| crystal | space group | method | cell volume per atom [A^3/atom] |
|---|---|---|---|
| La6As3Bi2Sb | C2/m, monoclinic | DFT (PBEsol) | 31.7 |